crystal & symmetry & case & method & remark & result \\
\hline
Cd2Zn5Te7 & #160 & (0001) plane strained biaxially by +1%, remaining dimensions unchanged & PET-OMAD-S (machine-learned potential) & - & elastic strain energy 1.949 meV atom⁻¹; avg. in-plane stress (+ = tension) 1.015 GPa \\
Zr2Mo3WO16 & #1 & (001)-plane biaxial strain: -0.5% & PBEsol & - & elastic strain energy 0.538 meV atom⁻¹; avg. in-plane stress (+ = tension) -1.025 GPa \\
SiSn & P63mc & +1% biaxial strain in the (0001) plane & PBEsol & - & elastic strain energy 2.177 meV atom⁻¹; avg. in-plane stress (+ = tension) 1.375 GPa \\
K3SbO4 & #218 & (001)-plane biaxial strain: -1.5% & PET-OMat-S (machine-learned potential) & - & elastic strain energy 2.068 meV atom⁻¹; avg. in-plane stress (+ = tension) -1.066 GPa \\
Ge4STe3 & R3m & +1% biaxial strain in the (0001) plane & r2SCAN & - & elastic strain energy 1.091 meV atom⁻¹; avg. in-plane stress (+ = tension) 0.669 GPa \\
BaCa3Ge4O12 & #6 & (100)-plane biaxial strain: -3.6% & PET-OMat-S (machine-learned potential) & doubtful & elastic strain energy 33.34 meV atom⁻¹; avg. in-plane stress (+ = tension) -14.00 GPa \\
Sb2InSn & #123 & (001)-plane biaxial strain: -1% & optB88-vdW & doubtful & elastic strain energy 2.151 meV atom⁻¹ \\
kesterite-type CZTSe & - & (110)-plane biaxial strain: +2.25% & PET-OMat-S+D3(BJ) (machine-learned potential) & - & elastic strain energy 7.708 meV atom⁻¹; avg. in-plane stress (+ = tension) 2.373 GPa \\